DFT results

TASK run on O vacancy close to the o-HfO₂(100)/a-SiO₂ heterointerface, o-HfO₂, d = 1.8 Å from interface 1, 3 Hf neighbours (remark: one site in one model; a metastable level in HSE06; the defect moves or rebonds away from this site; the same calculation in HSE06 missed its lab check) finished: trap energy above the o-HfO₂ valence band maximum, +2/+1 transition = 5.52 eV, trap energy above the o-HfO₂ valence band maximum, +2/-2 transition = 4.55 eV